Calculated properties

| Formula | Space group | System | Functional | Result |
|---|---|---|---|---|
| KNa5AlAs3 | P21/c | - | r2SCAN | bulk modulus 24 GPa |
| tetragonal Tc5BeSi2 | #140 | (211) surface plane | r2SCAN | work function 4.67 eV |